BaSrSn2N4 (P2221), 2 + 2 superlattice by HSE06 => mean bond length at the Sr site for 4-fold coordination 2.613 Å